GGA-PBE predicts that InNiCuSb in No. 6 (1/1 SL) has an average distance d_avg from Ni to the 9 nearest atoms of 2.725 angstrom and an average distance d_avg from Cu to the 9 nearest atoms of 2.738 angstrom.